DFT results

Cu6YLaCa in P6/mmm
functional: r2SCAN
bulk modulus: 70 GPa

AuLi3Cl4 in R3m
functional: r2SCAN
ΔE_f: -1.53 eV per atom

PtW3S6Se2 in P3m1
functional: HSE06
N(E) within ~0.4 eV of E_F: 0.233 states/eV per atom

VTaSi2As2 in P4mm, ε_biax = +3.6% in the (110) plane, all other strains zero
functional: r2SCAN
calculated bandgap: 0.00 eV